AlH3(N(CH3)3) adsorbed on Al-terminated γ-TiAl(110) precovered with 3.7 CH3CH(CH3)O per nm², 1.37 nm² cell by RPBE//rev-vdW-DF2 (remark: the same calculation in rev-vdW-DF2 missed its lab check on clean surfaces; the layer rearranges into a higher form than its reference, and a lower one may exist; it may split as it lands; the search may have missed a lower arrangement of the layer) => E$_{ad}$ (negative = bound) 1.38 eV, shift in adsorption energy vs. the clean surface (positive if weaker) 2.41 eV
baddeleyite (O$_2$Zr), Y$_\text{Zr}$–Sc$_\text{Zr}$ center, charge -1, spin 1/2, about C1 symmetry, nucleus: Sc with 7 O at 2.08 to 2.28 Å, part of the defect, 2.15 Å from the atom with the most spin by PBEsol on HSE06 geometries (remark: this charge is never the stable one) => net spin within the atom's Voronoi cell -0.011 electrons
insertion channel of the gas-phase SiHCl + MoO$_2$Br$_2$ reaction leading to MoO$_2$(SiHBrCl)Br by ωB97X-D3(BJ) => singlet TS entropy with respect to the isolated reactants (step 2 of 2, 298 K, 1 bar) -179.1 J/(mol K), zero-point part of the activation enthalpy with respect to the separated reactants in step 2 of the 2-step singlet mechanism 9.2 kJ/mol
Sn–O bond cleavage in Sn(OH)F$_2$-OSn(OH)$_3$ (a cluster model of SnO$_2$) by H$_3$PO$_4$ in aqueous solution, 3 further explicit waters, etchant at 1 mol/L, a path on which the metal first binds the new group by ωB97M-V/SMD//B3LYP-D4 (remark: this method missed its lab check; includes the metal's uptake of water; the metal may hold too few waters; forms with a further bridge, which can be much lower, were left out) => ΔG of the reactant complex vs. separated reactants (25 °C) -119.9 kJ/mol, ΔG‡(TS1) vs. separated reactants (Sn–O formation, 25 °C) -107.5 kJ/mol, relative Gibbs energy ΔG of the intermediate (bond uncleaved, incoming non-water group bound to the metal, 25 °C, separated reactants as zero) -158.0 kJ/mol, free energy of the product complex with respect to the isolated reactants at 25 °C -133.9 kJ/mol